Simulation summary

compound	case	method	remark	result
*SiCH3 → *CH3 + *Si over Mo(110)	-	harmonic transition-state theory on r2SCAN+rVV10//rev-vdW-DF2	the same calculation in rev-vdW-DF2 missed its lab check on barriers	log10 of the forward rate coefficient in s⁻¹ at 200 °C -1.1; log10 of the forward rate coefficient in s⁻¹ at 300 °C 1.2; log10 of the forward rate coefficient in s⁻¹ at 400 °C 2.8; log10 of the site-normalized backward rate constant in s⁻¹ at unit coverages, 300 °C 1.5
step Al(CH3)(ad) + H(ad) → CH4(ad) + Al(ad) on the Rh (211) facet	-	RPBE//rev-vdW-DF2	this method puts whole depositions too far uphill	reaction energy relative to isolated adsorbed species, without coadsorbate interactions 0.24 eV
the gas-phase dissociative electron attachment e⁻ + TaF3Cl → TaF3 + Cl⁻	-	PBE0-D3(BJ)//ωB97X-D3(BJ)	not checked against measurements	thermochemical onset at 0 K 0.72 eV
gas-phase dissociation TaCl3(OiPr) → TaCl2(OiPr) + Cl	-	r2SCAN-D4//ωB97X-D3(BJ)	not checked against measurements	energy required to break the bond at T = 0 K 4.43 eV
m-phase Hf0.5Zr0.5O2 (P21/c) containing lutetium at 3.12% and tantalum at 3.12% of all cations	stress-free, one quasi-random Hf15Zr15LuTaO64 cell	r2SCAN+rVV10	not checked against measurements	calculated energy band gap (counting any defect levels) 4.09 eV
SiHCl3* decomposition to SiCl3* + H* on the Si termination of C49-TiSi2(021) in the a < c < b cell setting	-	RPBE//rev-vdW-DF2	not checked against measurements	reaction energy relative to isolated adsorbed species, without coadsorbate interactions -0.47 eV
m-hafnium oxide	calcium–silicon defect pair (Ca_Hf–Si_Hf), charge -2, C1 symmetry, local vibrational mode: the highest of 2, mainly a stretch of O-Si	DFT-r2SCAN	its lab check passed, but had no case like this; the structure may be metastable in r2SCAN	harmonic vibrational frequency 989 1/cm; harmonic LVM frequency ω with ³⁰Si instead of ²⁸Si as the defect Si atom 983 1/cm; harmonic frequency ω with an O atom 1.62 Å away from the defect's Si labeled as ¹⁸O instead of ¹⁶O 947 1/cm
low-density SiO2 glass	one Xe atom, at one cell's lowest site, centred 3.6 Å from the nearest atom of the undisturbed glass, closest contact Xe to O 3.62 Å	rev-vdW-DF2 on r2SCAN+rVV10 geometries	not checked against measurements; the glass is a bond-switching model	solution energy E_sol (gas-phase reference, negative = bound) -0.33 eV